First-principles data

We ran PET-OMat-S (machine-learned potential) on P4 Pb3 (space group No. 215) (remark: without LO-TO splitting) and found that its highest phonon wavenumber at q = 0 (without LO–TO splitting) is 275 1/cm.

We ran PET-OMat-S (machine-learned potential) on Hg1 Se7 Zn6 (space group No. 160) (remark: without LO-TO splitting) and found that its highest phonon wavenumber at q = 0 (without LO–TO splitting) is 225 1/cm.

We ran SevenNet-0 (machine-learned potential) on Ir2 O12 Sb5 (space group No. 12) (remark: without LO-TO splitting) and found that its highest phonon wavenumber at q = 0 (without LO–TO splitting) is 587 1/cm.

When Fe2 Sn4 Zn1 (space group No. 166) is calculated with PBEsol (remark: not the ground state; without LO-TO splitting), the highest phonon wavenumber at q = 0 (without LO–TO splitting) is 230 1/cm.